At the TM level, a monoclinic ordered In0.4Al0.6P0.2As0.8(010) slab (No. 8) (8.2 Å film) (remark: doubtful: it includes the strain energy of another functional's geometry) shows a surface energy σ of 0.7 J m⁻².

According to r2SCAN, a beta-CrRbCl3(100) slab (No. 12) (18.0 Å film) (remark: not the ground state) has a surface energy σ of 0.1 J m⁻².

According to HSE06, the (010) surface of Mg8Au3Bi2 (Cmmm) (14.6 Å film) (remark: doubtful: it includes the strain energy of another functional's geometry) has a surface energy σ of 0.6 J m⁻².

According to PBEsol, a tetragonal intermetallic V5Ir4Pt(101) slab (No. 123) (10.7 Å film) (remark: doubtful: the cells may differ in a second way, such as a distortion that only some of them made, so their differences needn't come from the stated change) has a surface energy σ of 3.1 J m⁻².

At the PBEsol level, a trigonal rubidium lithium rhodium fluoride RbLiRhF6(11-20) slab (No. 149) (7.9 Å film) shows a surface energy σ of 0.8 J m⁻².

According to PBEsol, the (110) surface of Ti3RuPd4 (P4/mmm) (9.0 Å film) has a surface energy σ of 1.9 J m⁻².

At the PBEsol level, an orthorhombic AlGa3BAs5(100) slab (No. 44) (5.8 Å film) shows a surface energy σ of 0.8 J m⁻².

At the r2SCAN level, the (100) surface of MoP2 (Cmc21) (6.2 Å film) shows a surface energy σ of 2.4 J m⁻².

According to PET-OMAD-S (machine-learned potential), a monoclinic Ge5Te6(110) slab (No. 12) (17.5 Å film) has a surface energy σ of 0.2 J m⁻².

According to LDA, the (11-20) surface of La2RhPtP2 (P-6m2) (8.3 Å film) (remark: doubtful: it includes the strain energy of another functional's geometry) has a surface energy σ of 1.6 J m⁻².

At the r2SCAN+D3(BJ) level, a rhombohedral intermetallic CaSn2Bi2(10-11) slab (No. 166) (11.6 Å film) (remark: doubtful: it includes the strain energy of another functional's geometry) shows a surface energy σ of 0.9 J m⁻².

At the LDA level, the (10-11) surface of Au6Cu7 (R-3m) (4.2 Å film) (remark: doubtful: it includes the strain energy of another functional's geometry) shows a surface energy σ of 1.9 J m⁻².

According to r2SCAN+SOC, a rhombohedral intermetallic Ca4Pt3(10-11) slab (No. 166) (4.1 Å film) (remark: doubtful: it includes the strain energy of another functional's geometry) has a surface energy σ of 0.8 J m⁻².

According to PBEsol, a monoclinic molybdenum gallium oxide MoGaO3(110) slab (No. 15) (13.4 Å film) (remark: not the ground state) has a surface energy σ of 0.5 J m⁻².

At the r2SCAN level, an orthorhombic thorium chromium sulfide ThCrS3(001) slab (No. 62) (11.7 Å film) (remark: not the ground state; doubtful) shows a surface energy σ of 0.9 J m⁻².

According to MS-B86bl, a tetragonal intermetallic Ir8Rh(100) slab (No. 139) (16.2 Å film) (remark: doubtful: it includes the strain energy of another functional's geometry) has a surface energy σ of 3.3 J m⁻².

According to HSE06, the (11-20) surface of MgY2CoO6 (R-3) (5.4 Å film) (remark: doubtful: it includes the strain energy of another functional's geometry) has a surface energy σ of 1.1 J m⁻².

At the HSE06 level, an orthorhombic rhodium nickel silicide RhNi3Si2(110) slab (No. 26) (9.6 Å film) (remark: doubtful: it includes the strain energy of another functional's geometry) shows a surface energy σ of 2.6 J m⁻².

At the r2SCAN level, the (110) surface of Fe4Pt3Ni (P4/mmm) (3.8 Å film) shows a surface energy σ of 2.2 J m⁻².

According to WC, an orthorhombic intermetallic MgZr3(100) slab (No. 59) (10.3 Å film) (remark: doubtful: it includes the strain energy of another functional's geometry) has a surface energy σ of 1.5 J m⁻².

According to PBEsol, a monoclinic yttrium scandium aluminum nitride Y2Sc2AlN5(100) slab (No. 12) (14.1 Å film) has a surface energy σ of 2.9 J m⁻².

According to WC, the (101) surface of rutile VO2 (P42/mnm) (9.5 Å film) (remark: doubtful: it includes the strain energy of another functional's geometry) has a surface energy σ of 1.1 J m⁻².

At the PET-OMat-S+D3(BJ) (machine-learned potential) level, a monoclinic yttrium scandium nitride Y5ScN6(010) slab (No. 12) (15.3 Å film) shows a surface energy σ of 2.5 J m⁻².

At the PBEsol+D4 level, a trigonal lithium uranium nitride Li2UN2(11-20) slab (No. 164) (5.2 Å film) shows a surface energy σ of 1.7 J m⁻².